First-principles data

Calculations on VHf3Si2 [Cmmm, orthorhombic] with r²SCAN yield a highest zone-center phonon frequency of the computed cell of 367.0 cm⁻¹.
With PET-OMAD-S (machine-learned potential), we obtain for Cd2BaN2 [P-3m1, trigonal] a highest zone-center phonon frequency of the computed cell of 437.5 cm⁻¹.
Calculations on InLiNa2Cl6 [R3, rhombohedral] with r²SCAN yield a highest zone-center phonon frequency of the computed cell of 283.4 cm⁻¹.
With r²SCAN, we obtain for Ba8P4SO [C2/m, monoclinic] a highest zone-center phonon frequency of the computed cell of 345.8 cm⁻¹.
Calculations on Au2RuV [P4/mmm, tetragonal] with SevenNet-l3i5 (machine-learned potential) yield a highest zone-center phonon frequency of the computed cell of 193.6 cm⁻¹.
Calculations on AlLaSeS [Pm, monoclinic] with PET-OMat-S+D3(BJ) (machine-learned potential) yield a highest zone-center phonon frequency of the computed cell of 337.1 cm⁻¹ and a ΔH_mix relative to LaAlSe2 (Pm) and LaAlS2 (Pm) of 37.34 meV atom⁻¹.
Calculations on Zn2Mg2SO3 [Cm, monoclinic] with r²SCAN yield a highest zone-center phonon frequency of the computed cell of 560.0 cm⁻¹ and a ΔH_mix relative to MgZnS2 (Cm) and MgZnO2 (Cm) of 49.80 meV atom⁻¹.
With r²SCAN, we obtain for Al2S3 [Cc] a highest zone-center phonon frequency of the computed cell of 507.6 cm⁻¹.
With GGA-PBEsol, we obtain for VNbCaO6 [Cm, monoclinic] a highest zone-center phonon frequency of the computed cell of 890.2 cm⁻¹.
Calculations on Ga4As3P [P-43m] with r²SCAN yield a highest zone-center phonon frequency of the computed cell of 341.6 cm⁻¹ and a ΔH_mix relative to GaP (F-43m) and GaAs (F-43m) of 5.897 meV atom⁻¹.
With HSE, we obtain for manganese telluride [Cmc21, orthorhombic] (+1.2% biaxial strain parallel to (100)) a highest zone-center phonon frequency of the computed cell of 185.6 cm⁻¹, a highest spin moment of any atom of 4.628 Bohr magnetons, an E_strain of 1.616 meV atom⁻¹ and a mean biaxial stress (tension positive) of 0.667 GPa. In the lab, unstrained MnTe (NiAs type, P63/mmc) shows an ordered moment of 5 μB (for Mn).
With HSE, we obtain for TaLu2KO6 [C2/m, monoclinic] a highest zone-center phonon frequency of the computed cell of 828.8 cm⁻¹.
With vdW-DF3-opt2, we obtain for VCsN2 [Fd-3m, cubic] a highest zone-center phonon frequency of the computed cell of 1028 cm⁻¹.
Calculations on ordered In0.5GaAl0.5NP [Pm, monoclinic] with PET-OMAD-S (machine-learned potential) yield a highest zone-center phonon frequency of the computed cell of 535.6 cm⁻¹ and a ΔH_mix relative to Ga3AlN2P2 (Amm2) and In3AlN2P2 (Amm2) of 14.00 meV atom⁻¹.
With GGA-PBEsol, we obtain for In2Ge2O7 [Fd-3m] a highest zone-center phonon frequency of the computed cell of 784.6 cm⁻¹.
With r2SCAN+D3(BJ), we obtain for yttrium fluoroselenide [P-6m2, hexagonal] a highest zone-center phonon frequency of the computed cell of 372.3 cm⁻¹.
Calculations on SnCu2BeSeS3 [P1, triclinic] with HSE yield a highest zone-center phonon frequency of the computed cell of 513.7 cm⁻¹ and a ΔH_mix relative to BeCu2SnSe4 (I-4) and BeCu2SnS4 (I-4) of 4.703 meV atom⁻¹.
With MACE-MPA-0+D3(BJ) (machine-learned potential), we obtain for Sn2Zn2GeO8 [C2, monoclinic] a highest zone-center phonon frequency of the computed cell of 653.4 cm⁻¹.
Calculations on SrTa2SO5 [Cm] with MACE-MPA-0 (machine-learned potential) yield a highest zone-center phonon frequency of the computed cell of 684.9 cm⁻¹.
Calculations on SrBa2As2 [P-3m1, trigonal] with WC yield a highest zone-center phonon frequency of the computed cell of 148.4 cm⁻¹ and a ΔH_mix relative to Sr3As2 (P-3m1) and Ba3As2 (P-3m1) of 27.40 meV atom⁻¹.
With r²SCAN, we obtain for MgV2S4O2 [Cm] a highest zone-center phonon frequency of the computed cell of 800.5 cm⁻¹.
With r²SCAN, we obtain for IrFeRbAs2 [I-4m2, tetragonal] a highest zone-center phonon frequency of the computed cell of 275.0 cm⁻¹, a highest spin moment of any atom of 1.985 Bohr magnetons and a ΔH_mix relative to RbIr2As2 (I4/mmm) and RbFe2As2 (I4/mmm) of 12.52 meV atom⁻¹.
With GGA-PBEsol, we obtain for Fe2AuC [C2/m] (remark: doubtful: two programs disagree under PBEsol) a highest zone-center phonon frequency of the computed cell of 724.0 cm⁻¹.
With HSE, we obtain for ordered Ba0.5Sr0.25Ca0.25Se [Cmmm, orthorhombic] a highest zone-center phonon frequency of the computed cell of 172.7 cm⁻¹ and a ΔH_mix relative to Ba3CaSe4 (Cmmm) and Sr3CaSe4 (Cmmm) of 31.94 meV atom⁻¹.
With r²SCAN, we obtain for NbCrVC3 [C2, monoclinic] (remark: doubtful) a highest zone-center phonon frequency of the computed cell of 782.1 cm⁻¹.
With PET-OMat-S (machine-learned potential), we obtain for PbMgSnHgTe4 [P2/m] a highest zone-center phonon frequency of the computed cell of 217.0 cm⁻¹.
Calculations on Zn2RhScLa2 [I4/mmm, tetragonal] with PET-MAD-S 1.6 (machine-learned potential) yield a highest zone-center phonon frequency of the computed cell of 178.7 cm⁻¹.
Calculations on copper aluminum disulfide [R-3m, rhombohedral] with HSE yield a highest zone-center phonon frequency of the computed cell of 479.9 cm⁻¹.
Calculations on cuprous aluminum tetrachloride [I-4, tetragonal] with GGA-PBEsol yield a highest zone-center phonon frequency of the computed cell of 491.8 cm⁻¹.
With r2SCAN+D4, we obtain for sodium cyanide [Pnma, orthorhombic] a highest zone-center phonon frequency of the computed cell of 2160 cm⁻¹.
Calculations on AuCrS2 [R-3m] (+1% biaxial strain in the (10-10) plane) with GGA-PBEsol yield a highest zone-center phonon frequency of the computed cell of 410.1 cm⁻¹, a highest spin moment of any atom of 2.677 Bohr magnetons, an E_strain of 2.589 meV atom⁻¹ and a mean biaxial stress (tension positive) of 2.250 GPa.
Calculations on CuAgIn2Se4 [I-4] with SevenNet-l3i5 (machine-learned potential) yield a highest zone-center phonon frequency of the computed cell of 200.5 cm⁻¹ and a ΔH_mix relative to CuInSe2 (I-42d) and AgInSe2 (I-42d) of 5.688 meV atom⁻¹.